DFT results

According to HSE, LaNi2O4 [C2/c] has a calculated widest gap near the Fermi level of 0.464 eV, a calculated gap between filled and empty levels of 0.019 eV and a largest spin moment on one atom of 0.515 μB.